Calculations on Cr substituting for Mo in Mo4MnB2Si (Fmmm) (1 in 16) with HSEsol (remark: not the ground state) yield a DOS within ~0.4 eV of E$_F$ of 0.370 states/eV per atom, a spin polarisation in the vicinity of the Fermi level of 26.59 %, a net magnetic moment of the simulation cell (spin only) of 14.18 Bohr magnetons and a maximum local spin moment of 3.252 Bohr magnetons.
Calculations on the orthorhombic ordered W$_{0.75}$Mo$_{0.25}$N(110) surface (Pmn2$_1$) (8.1 Å film) with r²SCAN+rVV10 yield a DOS within ~0.2 eV of E$_F$ of 0.643 states/eV per atom.
With MS-B86bl, we obtain for tetragonal In$_2$AuSc$_3$ (P4/mmm) a DOS within ~0.4 eV of E$_F$ of 0.811 states/eV per atom.
Calculations on tetragonal ordered Mg$_{0.75}$Zn$_{0.25}$Au (P4/mmm) with DFT-PBEsol yield a DOS within ~0.2 eV of E$_F$ of 0.252 states/eV per atom, an isotropic shear modulus μ (Hill approximation) of 31.31 GPa, a modulus of elasticity (Hill average) of 85.17 GPa, an elastic stiffness coefficient c$_{11}$ of 116.9 GPa, an elastic stiffness coefficient c$_{12}$ of 88.56 GPa and an elastic stiffness coefficient c$_{13}$ of 96.96 GPa.
Calculations on a Hg-for-Ga substitution in orthorhombic perovskite GaLaO$_3$ (1 in 8) with DFT-HSE06 yield a lattice constant a of 5.633 angstrom, a lattice parameter b of 7.836 angstrom, a lattice parameter c of 5.554 angstrom, an avg. dopant–NN distance (6 neighbors) of 2.190 angstrom and a ΔV$_{atom}$/V$_{atom}$ of 3.952 %.
With DFT-PBEsol, we obtain for tetragonal Ni$_{15}$CoFe$_4$ (P4/mmm) a DOS within ~0.4 eV of E$_F$ of 0.982 states/eV per atom, a spin polarisation in the vicinity of the Fermi level of -64.66 %, an isotropic shear modulus μ (Hill approximation) of 108.6 GPa, a modulus of elasticity (Hill average) of 280.8 GPa, an elastic stiffness coefficient c$_{11}$ of 319.1 GPa and an elastic stiffness coefficient c$_{12}$ of 182.6 GPa.
Calculations on a neutral vacant Zn site in tetragonal TiZnN$_2$ (I$\bar{4}$2d) (40-atom cell) with vdW-DF2 yield a net magnetic moment of the simulation cell (spin only) of 1.998 Bohr magnetons and a maximum local spin moment of 0.189 Bohr magnetons.
Calculations on Mg2Hg4S2TeSe3 (P1) with DFT-r2SCAN yield an effective mass of electrons of 0.08 m₀.
Calculations on Zn substituting for Cu in Cu2Al3 (P-3m1) (1 in 12) with DFT-PBEsol yield an energy of substitution of 1.10 eV.
With DFT-PBEsol, we obtain for a Nb-for-W substitution in cubic Mn$_2$WSi (Fm$\bar{3}$m) (1 in 8) a DOS within ~0.4 eV of E$_F$ of 0.583 states/eV per atom.
With DFT-PBEsol, we obtain for the tetragonal Zn$_4$Au$_5$Hf(110) surface (P4/mmm) (4.4 Å film) a surface energy per unit area of 1.13 J/m2.
Calculations on monoclinic Al$_5$NiRu$_4$ (C2/m) with DFT-HSE06 yield a DOS within ~0.4 eV of E$_F$ of 0.265 states/eV per atom.